compound & symmetry & system & theory & result \\
\hline
Ti6Pb2O & #164 & - & r2SCAN & E_form -0.8 eV/atom \\
Ta5W2C5 & #129 & (001) face & r2SCAN & work function φ 3.6 eV \\